Simulation summary

compound & case & theory & remark & isotropic ¹¹⁹Sn hyperfine coupling a [MHz] & axial ¹¹⁹Sn hyperfine coupling b (A∥ = a + 2b) [MHz] \\
\hline
cassiterite (tin dioxide) & Ga$_{\mathrm{Sn}}$, charge 0, spin 1/2, about C2v symmetry, nucleus: Sn with 6 O at 2.05 to 2.09 Å, 4.75 Å from the atom with the most spin & PBEsol on HSE06 geometries & the isotropic part lacks core polarization & 26.1 & 0.42 \\